baddeleyite (zirconium dioxide), Hf-N pair (HfZr–NO), charge +4, at a 3-fold site of O, C1 symmetry | RPBE at r2SCAN's lattice | mean distance from N to 2 O neighbours (for the defect's N): 1.371 Å
TiO2:Gd,F (rutile, 1 Gd_Ti + 1 F_O in 16 f.u.), lowest arrangement found, stress-free, space group Cm, the ideal rutile cell's axes a ≤ b, single domain at 0 K and fixed strain | DFT (LDA) (remark: the same calculation in r2SCAN+rVV10 missed its lab check; the rutile cell can't hold a distortion that may lower it; the cell is polar, so this may be a frozen ferroelectric's response; undoped rutile TiO2 comes out much too soft) | lowest principal static permittivity: 79.1 | middle principal static permittivity: 133 | highest principal static permittivity: 227
4H-SiC (P63mc), Mg on Si's site next to Sc on Si's site, 4H polytype, charge -1, Cs symmetry, local vibrational mode: the highest of 3, mostly of atoms other than the defect's Mg, in a phonon gap | RPBE at r2SCAN's lattice (remark: its lab check passed, but had no case like this; the ground state's spin is unsure) | harmonic wavenumber: 697 cm-1
a single Co adatom on two layers of pseudomorphic Ir on Rh(111) | transition-state theory on RPBE with PBEsol's prefactor (remark: not checked against measurements; the added element's arrangement is assumed) | rate per path of hopping in the easiest direction (25 °C): 9.5e+08 s⁻¹ | rate per path of hopping in the easiest direction (100 °C): 4.9e+09 s⁻¹ | rate per path of hopping in the easiest direction (250 °C): 3.1e+10 s⁻¹ | rate per path of hopping in the easiest direction (400 °C): 8.8e+10 s⁻¹
the reaction SiCl2I* → SiCl2* + I* on Ni/Si-terminated NiSi(010) (axes b < a < c) | optB88-vdW//rev-vdW-DF2 (remark: the same calculation in rev-vdW-DF2 missed its lab check) | activation barrier from the adsorbed reactant: 0.11 eV
gas-phase protolysis TiCp(OH)Cl2 + H2O → TiCp(OH)2Cl + HCl | CCSD(T)//ωB97X-D3(BJ) (remark: the same calculation in ωB97M-V missed its lab check on activation energies; the saddle lies below the separated products; its basis overbinds saddles with such heavy atoms, so the barrier is probably too low) | activation enthalpy at 298 K (from separated reactants, singlet path): 31.3 kJ/mol
2-atom Au cluster adsorbed on Si(111) whose top Si atoms each carry one CH3, lowest form found, unreacted with the surface | HSE06+D3(BJ)//r2SCAN+rVV10 (remark: the same calculation in r2SCAN+rVV10 missed its lab check; may include a change of the surface itself; an atom lies within the surface; includes the cost of raising sunken adatoms to the surface; the intact adatom is only metastable) | binding energy per atom against isolated adatoms (positive if bound): 1.03 eV | energy to detach one atom as an isolated adatom: 2.06 eV
wurtzite AlN with 2.08% of the anions replaced by P, stress-free, Al48PN47 cell, uniform polarization reversal through the layered hexagonal structure | DFT (LDA) (remark: the same calculation in r2SCAN+rVV10 missed its lab check; real films switch at far lower fields) | intrinsic coercive field from the path's steepest slope (forward): 28.7 MV/cm | intrinsic coercive field from the path's steepest slope (backward): 28.7 MV/cm
gas-phase reaction WH3F3 + H2 → WH4F2 + HF | ωB97X-D3(BJ) | W-F distance (reacting bond in the first reactant): 1.82 Å | W-F Mayer bond order (reacting bond in the first reactant): 1.13 | Hirshfeld charge on the W in the first reactant: 0.69 e | H-H distance (reacting bond in the second reactant): 0.76 Å | H-H Mayer bond order (reacting bond in the second reactant): 1.00
the reaction Pt(CH2CHCH2)2(g) + SiH3N(CH3)2(g) → PtSi(s) + 2 CH3CHCH2(g) + CH3NCH2(g) + H2(g) | RPBE//rev-vdW-DF2 (remark: this method missed its lab check, putting depositions too far uphill) | electronic reaction energy: -1.81 eV | reaction free energy with each gas at 1 bar (200 °C): -3.32 eV | reaction free energy with each gas at 1 bar (300 °C): -3.62 eV | reaction free energy with each gas at 1 bar (400 °C): -3.91 eV
bare β-Si3N4(0001), surface Si atom (bonded to 3 N, and to F of the adsorbate; 0.2 Å below the adsorbate-free surface's top heavy atom; Si-N 1.72 to 1.78 Å, Si-adsorbate F 1.56 Å) beside reacted SF6 (split into F2S (on N) and 4 × F (on Si)), coverage 0.67 per nm² | r2SCAN ΔSCF on r2SCAN+rVV10 geometries (remark: its lab check passed, but had no case like this; the surface is metastable, as it has a lower form; other products may be lower) | core-level Si 2p3/2 binding energy (from the vacuum level of the adsorbate-free surface, calibrated to one measured line): 108.09 eV | core-level Si 2p3/2 binding-energy shift (relative to the substrate's own line): 1.28 eV | initial-state part of the Si 2p3/2 shift (relative to the substrate's own line): 1.00 eV | final-state (screening) part of the Si 2p3/2 shift (relative to the substrate's own line): 0.28 eV
beta-gallium(III) oxide (C2/m), C-Li pair (C_O–Li_i), charge 0, spin 1/2, on the O site with 4 Ga at a mean 2.01 Å, about C1 symmetry, nucleus: Ga with 3 O at 1.82 to 1.94 Å, 1 C at 1.92 Å and 1 Li at 2.33 Å, 1.92 Å from the atom with the most spin | PBEsol on HSE06 geometries (remark: this charge is never the stable one; the isotropic part lacks core polarization) | isotropic ⁶⁹Ga hyperfine coupling a: -124 MHz | axial ⁶⁹Ga hyperfine coupling b (A∥ = a + 2b): 3.92 MHz